Computed values

Formula  Case  Functional  Remark  Result
pristine (111) facet of Rh  ordered monolayer of the carboxylic acid C7HF5O2 (R-COOH → RCOO* + ½ H2, R = pentafluorophenyl), 4.02 molecules per nm², 2 per cell  rev-vdW-DF2  not checked against measurements  energy change per molecule on reaction of the gas with the uncoated surface (negative if energy is released) -1.41 eV; reaction energy per unit area relative to the uncoated surface and gas-phase molecules (negative = favorable) -5.7 eV/nm²; work function Φ of the uncoated substrate 5.45 eV
(0001) plane of low quartz (α-SiO$_{2}$) with a silanol number of 9.7 OH/nm² (all geminal)  ordered monolayer of the aminosilane C22H49NSi (O-H* + R-SiMe2(NMe2) → O-SiMe2R* + HNMe2, R = octadecyl), 3.25 molecules per nm², 2 per cell  r2SCAN+rVV10 on rev-vdW-DF2 geometries  not checked against measurements  energy change per molecule on reaction of the gas with the uncoated surface (negative if energy is released) -1.60 eV
bare AlN(10$\bar{1}$0) surface  ordered monolayer of the carboxylic acid C7H5F9O2 (R-COOH → RCOO* + H*, R = 1H,1H,2H,2H-perfluorohexyl, H* on a surface anion), 2.16 molecules per nm², 1 per cell  BEEF-vdW on rev-vdW-DF2 geometries  not checked against measurements  energy change per molecule on reaction of the gas with the uncoated surface (negative if energy is released) -4.85 eV
pristine (111) facet of Ir  ordered monolayer of the amine C6H7N (R-NH2 → RNH2*, R = phenyl), 4.49 molecules per nm², 2 per cell  r2SCAN+rVV10 on rev-vdW-DF2 geometries  not checked against measurements; a thicker slab probably binds a little more strongly; not every molecule is bonded to the surface  energy change per molecule on reaction of the gas with the uncoated surface (negative if energy is released) -1.29 eV
pristine (110) facet of W  ordered monolayer of the carboxylic acid C11H5F17O2 (R-COOH → RCOO* + ½ H2, R = 1H,1H,2H,2H-perfluorodecyl), 2.83 molecules per nm², 1 per cell  r2SCAN+rVV10 on rev-vdW-DF2 geometries  not checked against measurements; a carboxylate has bent over, and binds through its carbon too  energy change per molecule on reaction of the gas with the uncoated surface (negative if energy is released) -3.09 eV
bare CoSi2(111), ending in a Si-Co-Si trilayer  ordered monolayer of the amine C4H11N (R-NH2 → RNH2*, R = butyl), 5.47 molecules per nm², 2 per cell  optB88-vdW on rev-vdW-DF2 geometries  not checked against measurements; not every molecule is bonded to the surface  energy change per molecule on reaction of the gas with the uncoated surface (negative if energy is released) -0.92 eV
pristine (111) facet of Ni  ordered monolayer of the carboxylic acid C12H24O2 (R-COOH → RCOO* + ½ H2, R = undecyl), 4.81 molecules per nm², 1 per cell  r2SCAN+rVV10 on rev-vdW-DF2 geometries  not checked against measurements  energy change per molecule on reaction of the gas with the uncoated surface (negative if energy is released) -2.05 eV; work function Φ of the uncoated substrate 5.02 eV
pristine (110) facet of Ta  ordered monolayer of the phosphonic acid C12H11O3P (R-PO(OH)2 → RPO3H* + ½ H2, R = biphenyl-4-yl), 3.72 molecules per nm², 2 per cell  optB88-vdW on rev-vdW-DF2 geometries  not checked against measurements  energy change per molecule on reaction of the gas with the uncoated surface (negative if energy is released) -3.98 eV